{"compound": "RuTi2O6", "space_group": "P312, trigonal", "system": "(0001) biaxial strain, ε∥ = +1.5%, ε⊥ = 0", "method": "GGA-PBEsol", "magnetic moment [μB/atom]": 0.22}
{"compound": "TaMnAl2", "space_group": "P4/mmm", "method": "PBEsol+SOC", "magnetic moment [μB/atom]": 0.50}
{"compound": "CoAg", "space_group": "R-3m, rhombohedral", "system": "ferromagnetic (0001) planes stacked antiferromagnetically", "method": "GGA-PBEsol", "magnetic moment [μB/atom]": 0.00}
{"compound": "Fe3Co2Zn3", "space_group": "R3m, rhombohedral", "system": "at 3 GPa", "method": "optPBE-vdW", "magnetic moment [μB/atom]": 1.01}
{"compound": "CoPt4Ni3", "space_group": "I4/mmm", "system": "at 3 GPa", "method": "GGA-PBEsol", "magnetic moment [μB/atom]": 0.67}
{"compound": "cubic Heusler Mn3Ge", "space_group": "Fm-3m, cubic", "method": "HSE", "magnetic moment [μB/atom]": 1.77, "experimental value": "Mn3Ge (D0_22, I4/mmm): saturation moment per atom = 0.23 μB (298 K, composition Mn3.4Ge)"}
{"compound": "monoclinic sodium nickel oxide", "system": "under biaxial strain of -0.75% in the (001) plane", "method": "LDA+U", "magnetic moment [μB/atom]": 0.25}
{"compound": "Ni3Fe", "space_group": "I4/mmm, tetragonal", "system": "at the lattice parameters of Ni3Sn", "method": "OFR2", "magnetic moment [μB/atom]": 1.24, "experimental value": "unstrained Fe0.25Ni0.75 (Pm-3m): saturation moment per atom = 1.22 μB (single crystal, 300 K, atomically ordered, volume magnetization)"}
{"compound": "MnPdPt2Ni2", "space_group": "P2/m, monoclinic", "method": "TM", "magnetic moment [μB/atom]": 0.00}
{"compound": "U4Te3O4", "space_group": "I4/mmm, tetragonal", "system": "uniaxial strain ε = +3% along [001]", "method": "GGA-PBEsol", "magnetic moment [μB/atom]": 0.90}
{"compound": "Nb2Co8NiGa", "space_group": "P3m1", "method": "r²SCAN", "magnetic moment [μB/atom]": 0.94}
{"compound": "Bi2RuAlO6", "space_group": "R-3", "system": "+1% biaxial strain in the (0001) plane", "method": "HSEsol", "magnetic moment [μB/atom]": 0.10}